crystal  case  theory  remark  result
vacant O site with 2 neighboring Hf exchanged for 2 Al near the boundary between an amorphous HfO2 film and the underlying amorphous SiO2  1.2 Å from interface 1 on the amorphous HfO2 side  HISS  one site in one model; a metastable level in HSE06; a nearby site is lower; a lower state of another sort isn't counted; involves a charge at which the stack's own anions bond to each other; the same calculation in HSE06 missed its lab check  (+2/+1) charge transition level above the VBM of amorphous HfO2 2.01 eV
interstitial O near the interface of amorphous HfO2 on amorphous Al2O3  5.5 Å into the amorphous Al2O3 from interface 1, bonded to 1 Al + 1 O at charge +1, bonded to 3 Al at charge -2  hybrid DFT (HSE06)  one site in one model; this method missed its lab check  (+1/0) charge transition level above the VBM of amorphous HfO2 1.06 eV; conduction band minimum of amorphous HfO2 minus the (+1/0) charge transition level 4.49 eV; (+1/0) charge transition level above the VBM of amorphous Al2O3 1.00 eV; conduction band minimum of amorphous Al2O3 minus the (+1/0) charge transition level 4.44 eV